First-principles data

[DFT (PBEsol)] beryllium copper aluminum telluride Be₂CuAlTe₄ (I4̄2m), at a pressure of 3 GPa: volume per atom = 23.3 Å^3/atom
[DFT (r2SCAN)] intermetallic CrMoIr₈ (P4/m): D_calc = 19.74 g/cm^3, ⟨dNN⟩ = 2.699 angstrom, a-axis lattice constant = 6.064 angstrom, cell parameter along the c axis = 3.856 angstrom, average Ir-site bond length (12 nearest neighbors) = 2.718 angstrom
[HSEsol] SrH4O2Br2 (C2/m): electron effective mass m* = 0.44 mₑ
[SCAN] perovskite AlTi₃C, +2.25% [110] uniaxial strain, lateral dimensions fixed: calculated VBM–CBM gap = 0.00 eV
[DD-RSH-CAM] cadmoselite (cadmium(II) selenide), at a pressure of 0.5 GPa: calculated VBM–CBM gap = 1.73 eV [expt.: CdSe (hexagonal, P63mc) at ambient pressure: band gap = 1.74 eV]
[DFT (r2SCAN)] PdCd3 (Fmmm): volume per atom = 18.5 Å^3/atom
[SevenNet-0 (machine-learned potential)] SrSi₄O₉ (P6̄c2): Hill-averaged shear modulus GH = 64.77 GPa, Hill-averaged Young's modulus = 165.9 GPa, elastic stiffness coefficient c11 = 197.5 GPa, elastic stiffness coefficient c12 = 66.95 GPa, elastic stiffness coefficient c13 = 87.54 GPa, elastic stiffness coefficient c33 = 276.1 GPa
[HSE12s] intermetallic BaNi₃Li₂ (P6/mmm), fixed BaNi₃Zn₂ cell: N(E) within ~0.2 eV of EF = 0.421 states/eV per atom, spin polarization around the Fermi energy = -9.50 %, highest spin moment of any atom = 1.000 μB
[hybrid DFT (HSE06)] intermetallic Pt₆SnPb₅ (R32): volume per atom = 21.7 Å^3/atom
[MACE-MPA-0 (machine-learned potential)] Ta2V3CN4 (P3m1): Hill-averaged shear modulus GH = 113.3 GPa, Hill-averaged Young's modulus = 303.1 GPa, elastic stiffness coefficient c11 = 514.5 GPa, elastic stiffness coefficient c12 = 207.7 GPa, elastic stiffness coefficient c13 = 188.6 GPa, elastic stiffness coefficient c33 = 590.9 GPa
[DFT (r2SCAN)] In₂BN₂As (P3m1) (remark: without LO-TO splitting): maximum zone-center phonon frequency (no LO-TO splitting) = 1142 cm^-1
[hybrid DFT (HSE06)] LaCu2Si (R-3m): calculated VBM–CBM gap = 0.00 eV